Computed values

## monoclinic ordered CdAs0.25P1.75 (space group P2, #3)
AM05 results
mixing energy relative to CdAs2 and CdP2 in the I4122 structure: 7.146 meV per atom